## MgCd2STe2 (C2)
r2SCAN results
remark: doubtful
min. optical phonon freq. at Γ (imag. as negative): 24.05 cm⁻¹

## monoclinic Cd₃AsClI₂ (Pm)
HSE06 results
min. optical phonon freq. at Γ (imag. as negative): 24.50 cm⁻¹